DFT results

PdPt5Ag2 [Immm, #71], uniaxial strain ∥ [001]: +1.6% by HSE06 hybrid DFT (remark: without LO-TO splitting) -> highest optical phonon frequency at Γ 216 cm⁻¹
ordered Mg0.5Zn0.5Se0.75Te0.25 [Cm, #8] by r2SCAN meta-GGA (remark: without LO-TO splitting) -> highest optical phonon frequency at Γ 305 cm⁻¹